PBE0@PBE gives ordered AlSe<sub>0.75</sub>S<sub>0.25</sub> [#156] a computed minimum direct band gap of 3.691 eV.

PBE+D3(BJ) predicts that As<sub>2</sub>S<sub>3</sub> [#166] has a computed E<sub>g</sub> of 0.71 eV. Measurements on As2S3 (amorphous) find an optical gap of 2.4 eV (Tauc gap, bulk glass, approximate).

PBE predicts that CaZn2Sb2 [P-3m1] (at 4 GPa) has a relative volume change of -7.437 %.

PBE predicts that Sn<sub>2</sub>LaKO<sub>6</sub> [#123] ((001) in-plane biaxial strain of +1%) has a perpendicular strain ε<sub>⊥</sub> along the (001) normal of -0.584 %.

LDA predicts that MgHgSe2 [R3m] (+0.8% biaxial strain in the (0001) plane) (remark: doubtful: the gap is so narrow that the bands may be crossed or inverted) has a computed minimum direct band gap of 0.027 eV.

PBE+U gives MnRu<sub>2</sub>Ca<sub>3</sub>O<sub>9</sub> [#1] a net magnetization of 0.33 Bohr magnetons per atom.

CHGNet 0.3.0 (machine-learned potential) predicts that Ti<sub>3</sub>C<sub>2</sub>Si [#194] ((0001) in-plane biaxial strain of +0.8%) has an E<sub>strain</sub> of 1.274 meV per atom and an avg. in-plane stress (+ = tension) of 2.170 GPa.

HSEsol gives Ga<sub>4</sub>PN<sub>3</sub> [#215] (in the Al<sub>4</sub>PN<sub>3</sub> lattice) a computed minimum direct band gap of 0.710 eV.

r2SCAN gives K<sub>2</sub>SeBr<sub>6</sub> [#225] (uniaxial strain ∥ [110]: +1%, transverse dimensions constant) a ⟨d<sub>NN</sub>⟩ of 2.831 Å, a minimum first-shell coordination distance d<sub>min</sub> of K of 3.709 Å and a longest center-to-vertex distance in the K coordination polyhedron of 3.747 Å.

PET-MAD-S 1.6+D3(BJ) (machine-learned potential) predicts that ordered AlP<sub>0.375</sub>As<sub>0.625</sub> [#160] has a B<sub>0</sub> of 74 GPa.

HSE06 predicts that Cu<sub>4</sub>CdMnSi<sub>2</sub>Se<sub>8</sub> [#6] has a maximum local spin moment of 4.446 Bohr magnetons.

PBEsol gives antifluorite Li<sub>2</sub>Te (under 2 GPa pressure) a static dielectric constant ε<sub>0</sub> of 7.7.

LDA gives AlGaPSb [#25] ((010) in-plane biaxial strain of +1%) a computed minimum direct band gap of 0.302 eV.

PBEsol gives InTi<sub>3</sub>C [#221] (in the Sc<sub>3</sub>InC lattice) a Poisson's ratio (Voigt–Reuss–Hill average) of 0.149, a polycrystalline longitudinal sound velocity of 5.050 km/s, a speed of sound (shear waves, polycrystal) of 3.242 km/s and a Θ<sub>D</sub> (elastic) of 402.3 K.

PBE gives PbMg4Se5 [I4/mmm] (at 3 GPa) a lattice parameter along the a axis of 3.996 Å, a lattice parameter c of 27.59 Å, a theoretical density of 5.271 g/cm3, a ⟨d<sub>NN</sub>⟩ of 2.689 Å and a mean bond length between the Mg site and its 6 nearest neighbours of 2.788 Å.

PET-OMAD-S (machine-learned potential) predicts that ordered MgSe<sub>0.4</sub>Te<sub>0.6</sub> [#119] has a formation enthalpy of -0.97 eV/atom.

r²SCAN+D3(BJ) gives Al<sub>2</sub>BiLaO<sub>6</sub> [#125] a mean atomic volume of 10.7 Å³/atom.

SevenNet-0 (machine-learned potential) gives B2NP [R3m] a B<sub>0</sub> of 249 GPa.

LDA gives InSc<sub>2</sub>N<sub>3</sub> [#164] a G<sub>Hill</sub> of 133.5 GPa, a Young's modulus E in the Hill approximation of 331.8 GPa, an elastic modulus C<sub>11</sub> of 425.2 GPa, an elastic modulus C<sub>12</sub> of 121.0 GPa and an elastic modulus C<sub>13</sub> of 110.9 GPa.

PBEsol predicts that CdNa<sub>2</sub>SiO<sub>4</sub> [#20] has a computed minimum direct band gap of 2.528 eV.

PBE gives HgPbO3 [R32, rhombohedral] (in the HgGeO3 lattice) a computed E<sub>g</sub> of 0.00 eV.

MACE-MPA-0 (machine-learned potential) predicts that NiPdSi<sub>4</sub> [#166] (remark: doubtful: it relaxed to a cell whose proportions differ from the given one's by over 8%) has a lowest zone-center optical phonon frequency (negative if imaginary) of 30.75 cm⁻¹.

TPSS predicts that AuBiPF [P3m1] has a density of states within about 0.2 eV of the Fermi energy of 0.500 states/eV per atom and a mean Fermi speed of 5.430 10⁵ m/s.

GW (G0W0@PBE) predicts that ordered Zn<sub>0.5</sub>Hg<sub>0.5</sub>S [#115] (uniaxial strain ∥ [100]: +1.5%, transverse dimensions constant) has a computed minimum direct band gap of 1.080 eV.